Computed values

- BaSrHfZrO$_{6}$ (F$\bar{4}$3m, No. 216): GGA-PBEsol (remark: doubtful) harmonic average of the effective mass of holes over crystal directions 1.217 m₀
- HfZr$_{4}$O$_{10}$ (I4/m, No. 87): GGA-PBE (remark: doubtful) harmonic average of the effective mass of holes over crystal directions 0.715 m₀
- Li$_{2}$BiGaO$_{4}$ (P$\bar{3}$m1, No. 164): r²SCAN (remark: doubtful) harmonic average of the effective mass of holes over crystal directions 2.067 m₀
- KLaTi$_{2}$O$_{6}$ (Amm2, No. 38): DFT-LDA (remark: doubtful) harmonic average of the effective mass of holes over crystal directions 1.109 m₀, modulus of rigidity (Hill average) 116.6 GPa, Young's modulus (Voigt–Reuss–Hill average) 294.6 GPa, polycrystalline Poisson's ratio ν (Hill average) 0.263, longitudinal acoustic velocity (polycrystalline average) 8.239 km/s